DFT results

- intermetallic Sr8Pt2Au in C2/m: r2SCAN Bader volume averaged over Sr sites 33.5 Å^3, Bader volume averaged over Pt sites 59.4 Å^3, Bader volume averaged over Au sites 63.2 Å^3
- SrAu2Bi2 in I4/mmm: r²SCAN+rVV10 Bader volume averaged over Sr sites 21.3 Å^3, Bader volume averaged over Au sites 29.1 Å^3, Bader volume averaged over Bi sites 29.2 Å^3
- Sc4GeAs3 in Pm-3m: r2SCAN Bader volume averaged over Sc sites 11.3 Å^3, Bader volume averaged over Ge sites 29.9 Å^3, Bader volume averaged over As sites 30.1 Å^3
- Zn5In in P4/mmm: r2SCAN Bader volume averaged over Zn sites 15.3 Å^3, Bader volume averaged over In sites 21.4 Å^3
- Rb6ZnCoO5 in Cm: r²SCAN+U Bader volume averaged over Rb sites 26.9 Å^3, Bader volume averaged over Zn sites 15.9 Å^3, Bader volume averaged over Co sites 17.9 Å^3, Bader volume averaged over O sites 18.9 Å^3
- K2SnO2 (potassium tin oxide) in P2_12_12_1: r2SCAN Bader volume averaged over K sites 21.1 Å^3, Bader volume averaged over Sn sites 31.0 Å^3, Bader volume averaged over O sites 17.7 Å^3
- BaSrSb (barium strontium antimonide) in P4/nmm: r²SCAN+rVV10 Bader volume averaged over Ba sites 34.2 Å^3, Bader volume averaged over Sr sites 23.8 Å^3, Bader volume averaged over Sb sites 58.2 Å^3
- Rb3RuCl7 (rubidium ruthenium chloride) in P4/mbm: r²SCAN+rVV10 Bader volume averaged over Rb sites 28.5 Å^3, Bader volume averaged over Ru sites 12.3 Å^3, Bader volume averaged over Cl sites 31.3 Å^3
- CaNi5As2 (calcium nickel arsenide) in Immm: r2SCAN Bader volume averaged over Ca sites 12.5 Å^3, Bader volume averaged over Ni sites 12.9 Å^3, Bader volume averaged over As sites 17.0 Å^3
- Tl4NpS4 in C2/m: r²SCAN+rVV10 Bader volume averaged over Tl sites 30.0 Å^3, Bader volume averaged over Np sites 19.2 Å^3, Bader volume averaged over S sites 27.4 Å^3
- FePd5As (iron palladium arsenide) in P4/mmm: r2SCAN Bader volume averaged over Fe sites 11.1 Å^3, Bader volume averaged over Pd sites 16.4 Å^3, Bader volume averaged over As sites 14.3 Å^3
- intermetallic Ba2LaCu6 in P6/mmm: r2SCAN Bader volume averaged over Ba sites 26.5 Å^3, Bader volume averaged over La sites 24.7 Å^3, Bader volume averaged over Cu sites 21.7 Å^3
- Zr3CoAl3Ge2 (zirconium cobalt aluminum germanide) in P-62m: r2SCAN Bader volume averaged over Zr sites 15.2 Å^3, Bader volume averaged over Co sites 24.7 Å^3, Bader volume averaged over Al sites 9.8 Å^3, Bader volume averaged over Ge sites 26.2 Å^3
- intermetallic Ba3PdAu in Amm2: r2SCAN Bader volume averaged over Ba sites 35.4 Å^3, Bader volume averaged over Pd sites 43.3 Å^3, Bader volume averaged over Au sites 49.8 Å^3
- SrCaGaGe (strontium calcium gallium germanide) in Amm2: r2SCAN Bader volume averaged over Sr sites 21.2 Å^3, Bader volume averaged over Ca sites 16.6 Å^3, Bader volume averaged over Ga sites 35.3 Å^3, Bader volume averaged over Ge sites 37.7 Å^3
- ZrTi2Ni4P4 in Pm: r2SCAN Bader volume averaged over Zr sites 12.4 Å^3, Bader volume averaged over Ti sites 9.6 Å^3, Bader volume averaged over Ni sites 11.8 Å^3, Bader volume averaged over P sites 17.8 Å^3